DFT results

GGA-PBEsol run on La₃Au₃Sb₄ (I-43d, no. 220) finished: formation energy per atom = -0.99 eV/atom